Crystal; Space group; Functional; Average electron effective mass [mₑ]
In4Se3S; P3m1; PBE+D3(BJ); 0.08